Crystal	Space group	System	Functional	Result
MoC on 2.8 nm HfO2 and 0.7 nm SiO2, cap plane with 1 Al, oxygen plane with 3 vacant, contact plane with 4 vacant, second plane with 3 N	-	-	Tsu-Esaki tunnelling with the PBEsol/HSE06 barrier and PBEsol band mass	log10 of the gate leakage current density -9.60 A/cm²
CsLaSnH	Cmcm, No. 63	(010) facet	DFT-r2SCAN	work function φ 1.76 eV